crystal; symmetry; system; theory; result
SnBiO4; I-4m2; -; DFT-r2SCAN; energy of formation -1.36 eV per atom
InGeTe3; R-3; -4.5% biaxial strain in (0001), no Poisson relaxation; rev-vdW-DF2; "energy relative to the unstrained cell 40.36 meV/atom; mean in-plane stress, positive in tension -4.833 GPa"
C8H10N14O4; P-1; biaxially strained by +2% in the (001) plane; HSE06+D3; calculated smallest direct gap 3.489 eV
NbSi3C4; R3m; -; GFN1-xTB (tight binding); volume 11.9 Å³ per atom